Calculated properties

r2SCAN+rVV10 gives HgGa4As4S (R3m) a G-modulus of 40 GPa and a Young's modulus of 101 GPa.
r2SCAN gives V3Cr4 (R3m) a G-modulus of 100 GPa and a Young's modulus of 238 GPa.
r2SCAN predicts that V3C (Cmcm) has a G-modulus of 144 GPa and a Young's modulus of 364 GPa.
r2SCAN+D4 gives HgGe15Si16S48 (P1) a G-modulus of 12 GPa and a Young's modulus of 30 GPa.
r2SCAN predicts that HfRuGe (P-62m) has a G-modulus of 102 GPa and a Young's modulus of 261 GPa.
r2SCAN gives Sc31IrAg32 (Im-3m) a G-modulus of 28 GPa and a Young's modulus of 77 GPa.
r2SCAN+U gives TiVO3 (R-3) a G-modulus of 89 GPa and a Young's modulus of 231 GPa.
r2SCAN+D4 gives Y2C electride (R-3m) a G-modulus of 33 GPa and a Young's modulus of 86 GPa.
r2SCAN+rVV10 predicts that Ba2Sc2O5 (Ima2) has a G-modulus of 51 GPa and a Young's modulus of 133 GPa.
r2SCAN predicts that Sr2MgUO6 (P2_1/c) has a G-modulus of 58 GPa and a Young's modulus of 149 GPa.
r2SCAN+rVV10 gives ScSbTe3 (P2_1/m) a G-modulus of 15 GPa and a Young's modulus of 38 GPa.
r2SCAN gives O3-NaRhO2 a G-modulus of 76 GPa and a Young's modulus of 192 GPa.
r2SCAN gives KCuZrSe3 (Cmcm) a G-modulus of 23 GPa and a Young's modulus of 57 GPa.
r2SCAN+U predicts that CuGa2O4 (I41/amd) has a G-modulus of 76 GPa and a Young's modulus of 201 GPa.
r2SCAN+U predicts that spinel CdRh2O4 has a G-modulus of 44 GPa and a Young's modulus of 122 GPa.
r2SCAN+U gives FeZr7Mo8O32 (C2) a G-modulus of 111 GPa and a Young's modulus of 290 GPa.